aqueous conversion of [Cd(C6H6O7)(H2O)3] (octahedral, singlet, ligand bound by 1 alcohol OH and 2 carboxyl O, protonated at carboxyl O and coordinated alcohol O) to [Cd(C6H6O7)(H2O)6] (capped octahedral, singlet, ligand bound by 1 carboxyl O, protonated at alcohol O and carboxyl O), balanced by liquid water; ligand, in any protonation state: citrate | ωB97M-V/SMD//B3LYP-D4 with 12 explicit outer waters and a learned potential's vibrations (remark: not checked against measurements; unsure by about 10 kJ/mol) | ΔG°(25 °C): 29.0 kJ/mol
aqueous conversion of [BaBr(H2O)7]⁺ (distorted dodecahedral, singlet) to [BaBr(H2O)6]⁺ (pentagonal bipyramidal, singlet), balancing H2O in the liquid state | ωB97M-V/SMD//B3LYP-D4 with no outer waters (remark: not checked against measurements) | ΔG°(25 °C): 6.8 kJ/mol